DFT results

Al5P3As2 in R3m / PET-MAD-S 1.6 (machine-learned potential) / elastic constant C44: 39.00 GPa / Poisson's ratio (Hill average): 0.252 / Vickers hardness (empirical estimate): 6.678 GPa / longitudinal speed of sound in a polycrystal: 6.757 km/s / transverse speed of sound in a polycrystal: 3.890 km/s / elastic Debye temperature: 462.8 K
Cu2InGaS4 in I-4 / DFT (PBEsol) / bulk modulus: 81 GPa
BaMgZnGa2 in I-4m2, -1% uniaxial strain along [110] / r2SCAN meta-GGA / density of states within about 0.2 eV of the Fermi level: 0.418 states/eV per atom / energy relative to the unstrained cell: 0.520 meV/atom / uniaxial stress, positive in tension: -0.746 GPa
BiSbNb<sub>2</sub>O<sub>8</sub> in #8 / DFT-LDA / formation energy: -2.53 eV per atom
AuInSn in P63mc / DFT (PBEsol) / bulk modulus: 67 GPa
YSc<sub>3</sub>In<sub>2</sub>N<sub>6</sub> in #10 / r2SCAN+SOC / volume: 12.4 Å³ per atom
CdHg<sub>3</sub>SSe<sub>2</sub>Te in #8 / Stillinger-Weber (force field) / bulk modulus: 53 GPa
In<sub>3</sub>Ga<sub>5</sub>Se<sub>5</sub>S<sub>3</sub> in #156, (0001) in-plane biaxial strain of +1.5% / rVV10 (remark: doubtful: the gap is so narrow that the bands may be crossed or inverted) / calculated band gap: 0.12 eV